compound & space group & case & functional & frequency of the lowest Γ-point optical mode (negative values denote imaginary frequencies) [cm^-1] \\
\hline
ordered In$_{0.25}$Ga$_{0.75}$P$_{0.5}$Sb$_{0.5}$ & Pm, no. 6 & - & DFT-HSE06 & 26.11 \\
SrLu2S2H4 & I4/mmm & +1% uniaxial strain along [100], other dimensions held & DFT-PBEsol & 69.97 \\